Simulation summary

diamond cubic Si, complex of interstitial C and interstitial H, charge 0, spin 1/2, about C1 symmetry, nucleus: Si with 1 C at 1.89 Å and 3 Si at 2.32 to 2.43 Å, 3.15 Å from the atom with the most spin / PBEsol on HSE06 geometries / site spin magnetisation (Voronoi-cell integration): 0.016 electrons